dried amorphous SiO2, with strained, exposed Si and 1.4 free OH per nm², N atom (bonded to H and 2 C, and to Si of the surface) of intact adsorbed HNMe2, coverage 0.69 per nm² | PBEsol ΔSCF on r2SCAN+rVV10 geometries (remark: its lab check passed, but had no case like this; one small patch, and a learned potential made the glass; the surface is metastable, as it has a lower form) | core-level N 1s binding energy (from the vacuum level of the adsorbate-free surface, calibrated to one measured line): 407.50 eV
β-Si$_{3}$N$_{4}$ (0001) with surface densities of 6.0 nm⁻² for NH$_{2}$ and 6.0 nm⁻² for NH, surface N atom (bonded to 2 Si, and to Zn of the adsorbate; 1.4 Å below the adsorbate-free surface's top heavy atom) beside the adsorbed product of the step N-H* + ZnEt2 → N-ZnEt* + C2H6, coverage 0.67 per nm² | HSE06 ΔSCF on r2SCAN+rVV10 geometries (remark: its lab check passed, but had no case like this; the product may have lower forms) | core-level N 1s binding energy (from the vacuum level of the adsorbate-free surface, calibrated to one measured line): 399.76 eV | core-level N 1s binding-energy shift (relative to the substrate's own line): -0.67 eV